Simulation summary

Task: estimate the harmonic transition-state theory on RPBE//rev-vdW-DF2 result for the reaction Ru(Me-amd)2(CO)* → Ru(Me-amd)(CO)* + Me-amd* on Ru(0001) (Me-amd: N,N'-dimethylacetamidinate).
Answer: log10 of the forward rate constant in s⁻¹ (200 °C) 13.0, log10 of the forward rate constant in s⁻¹ (300 °C) 13.1, log10 of the forward rate constant in s⁻¹ (400 °C) 13.1 and log10 of the backward rate constant in s⁻¹ (300 °C, per site at unit coverages) 1.2

Q: What does harmonic transition-state theory on rev-vdW-DF2 give for the reaction MoO(OH)Br2* → MoOBr2* + OH* on Mo(110) (remark: this method missed its lab check on barriers; further bonds break past the saddle)?
A: The log10 of the forward rate constant in s⁻¹ (200 °C) is 4.0, the log10 of the forward rate constant in s⁻¹ (300 °C) is 5.6, the log10 of the forward rate constant in s⁻¹ (400 °C) is 6.8 and the log10 of the backward rate constant in s⁻¹ (300 °C, per site at unit coverages) is 4.7.

Task: estimate the harmonic transition-state theory on rev-vdW-DF2 result for decomposition of adsorbed (CH3)2NNH2 to adsorbed N(CH3)2 and adsorbed NH2 on Ir(111) with 11.6 preadsorbed F atoms per nm² (in-plane cell area 1.03 nm²) (remark: this method missed its lab check on clean surfaces' barriers; may be too fast, as any rise to the separated fragments isn't counted).
Answer: log10 of the forward rate constant in s⁻¹ (200 °C) 6.2, log10 of the forward rate constant in s⁻¹ (300 °C) 7.5 and log10 of the forward rate constant in s⁻¹ (400 °C) 8.5

Task: estimate the harmonic transition-state theory on rev-vdW-DF2 result for the reaction Rh(cod)(Cp)* → Rh(Cp)* + cod* on Rh(111) precovered with 3.8 NH per nm² (1.57 nm² cell, cod: 1,5-cyclooctadiene) (remark: this method missed its lab check on clean surfaces' barriers; DFT didn't follow the whole path; may be too fast, as any rise to the separated fragments isn't counted).
Answer: log10 of the forward rate constant in s⁻¹ (200 °C) -5.4, log10 of the forward rate constant in s⁻¹ (300 °C) -2.1, log10 of the forward rate constant in s⁻¹ (400 °C) 0.3 and log10 of the reaction probability per collision from the gas (300 °C, if the layer doesn't block it) -11.4